Task: estimate the r²SCAN-D4//ωB97X-D3(BJ) result for C7F8 → C6F5 + CF3 (gas phase) (parent molecule: octafluorotoluene) (remark: not checked against measurements).
Answer: BDE at 0 K 4.28 eV

Task: estimate the PBE0-D3(BJ)//ωB97X-D3(BJ) result for the gas-phase dissociation HfF4(NHMe2) → HfF4 + HNMe2 (remark: not checked against measurements).
Answer: BDE at 0 K 1.14 eV

Q: What does r²SCAN-D4//ωB97X-D3(BJ) give for the gas-phase dissociation Ni(acac) → Ni + acac (acac: acetylacetonato) (remark: not checked against measurements; an electronic state is unsure)?
A: The BDE at 0 K is 4.12 eV.

Task: estimate the PBE0-D3(BJ)//ωB97X-D3(BJ) result for the gas-phase dissociation GaMe(hfac) → GaMe + hfac (hfac: hexafluoroacetylacetonato) (remark: not checked against measurements).
Answer: BDE at 0 K 3.40 eV